With r2SCAN+rVV10, we obtain for NbNi2 (Immm) (+3.6% biaxial strain in the (001) plane, other dimensions held) a D(E) averaged from about 0.2 eV below to about 0.2 eV above EF of 0.724 states/eV per atom, an average Fermi velocity of 3.651 10⁵ m/s, a strain-induced change in total energy of 46.21 meV/atom and an avg. in-plane stress (+ = tension) of 14.85 GPa.